DFT results

| crystal | symmetry | measured | functional | calculated E_g [eV] |
|---|---|---|---|---|
| LuHO | Pnma, orthorhombic | - | HSE06 | 4.76 |
| HfLiCsF₆ | P312, trigonal | - | HSE06 | 9.07 |
| BeW₂GdB₅ | P6₃/mmc, hexagonal | - | r²SCAN | 0.00 |
| AgC | P6̄m2, hexagonal | - | DD-RSH-CAM with spin-orbit coupling | 2.29 |
| Li2CdSiS4 | Pmn21 | band gap 3.76 eV (orthorhombic) | DD-r2SCANH with spin-orbit coupling | 4.70 |
| SrBaSi₂O₆ | C2/c, monoclinic | - | HSE06 | 6.46 |
| MgBa₂Cl₆ | P3̄1m, trigonal | - | r2SCAN0 | 6.89 |
| cubic ZrCaO₃ | Pm3̄m, cubic | - | HSE06 | 4.88 |
| BaIn2As2 | P2/m | - | r2SCAN+rVV10 | 0.47 |
| NiMnP | P6̄2m, hexagonal | - | PBE | 0.00 |
| SnTaCs₃As₄ | Cmc2₁, orthorhombic | - | r²SCAN | 0.87 |
| ZrSrO₃ | Imma, orthorhombic | - | HSE06 | 5.16 |